{"formula": "CaLa3O4Se3 (0 1 3) surface", "sg": "Amm2", "case": "top layer 2 O, then CaSe2 and, on the other side, top layer O, then O and Se", "xc": "r2SCAN", "average surface formation energy [J/m^2]": 0.60, "half the trace of the mean surface stress tensor (tensile positive) [N/m]": 1.0}
{"formula": "RbNiCl3", "sg": "P63/mmc", "case": "(11-20) surface, ending in Cl over RbNiCl", "xc": "r2SCAN+U", "outward relaxation of surface Cl atoms relative to the slab center [Å]": -0.10}
{"formula": "ordered CdSn0.5Si0.5P2", "sg": "I-4", "case": "v_{Si} defect", "xc": "HSE06", "remark": "further charges may be stable", "(2+/1+) level relative to the valence band maximum [eV]": 0.31, "(2+/1+) level's depth below the conduction band minimum [eV]": 1.64, "(1+/0) level relative to the valence band maximum [eV]": 0.43, "(1+/0) level's depth below the conduction band minimum [eV]": 1.53, "(0/2-) level relative to the valence band maximum [eV]": 1.84, "(0/2-) level's depth below the conduction band minimum [eV]": 0.12}
{"formula": "BaLa2NiO5 (0 1 1) surface", "sg": "Immm", "case": "top layer a half-occupied layer of Ba, then O", "xc": "r2SCAN+U", "calculated surface band gap [eV]": 2.34}
{"formula": "ordered Mg0.5Zn0.5Se (1 0 1) surface", "sg": "I-42d", "case": "top layer a half-occupied layer of Se, then Mg", "xc": "r2SCAN+rVV10", "outward relaxation of surface Se atoms relative to the slab center [Å]": 0.10}
{"formula": "CaFe2O4-type strontium scandate", "case": "F_{O} defect, site 4c at 0.38 0.25 0.52", "xc": "HSE06", "remark": "further charges may be stable", "(1+/0) level relative to the valence band maximum [eV]": 5.12, "(1+/0) level's depth below the conduction band minimum [eV]": 0.04}
{"formula": "Ba4HfTi3O12", "sg": "I4mm", "case": "(110) surface, ending in half a plane of O over Ba2Ti2O2, from the bulk band edges", "xc": "r2SCAN", "electron affinity χ [eV]": 3.6}
{"formula": "ordered AgGa0.5Al0.5Se2", "sg": "I-4", "case": "Ni_{Ga} defect", "xc": "r2SCAN+rVV10 with HSE06 band edges", "E_ZPL (electron capture, initial charge 0) [eV]": 1.06, "Franck–Condon shift for electron capture at charge 0 [eV]": 0.19, "⟨ħω⟩ (e⁻ capture, initial q = 0) [meV]": 26, "lower bound on the Huang–Rhys factor S for electron capture in charge state 0": 7.4, "classical barrier for nonradiative electron capture in the 0 charge state [eV]": 1.00, "peak emission energy Eem for electron capture at charge 0 (if radiative) [eV]": 0.87}